{"compound": "a-InGaZnO (In:Ga:Zn = 3:2:1)", "system": "O atom (bonded to 2 In and 1 Ga at 1.81 to 2.13 Å), no defects, quench #4", "method": "DFT (r2SCAN)", "remark": "such values missed their lab check; a learned potential made the glass", "NQCC C_Q for ¹⁷O [MHz]": 5.39, "quadrupole asymmetry parameter η": 0.77}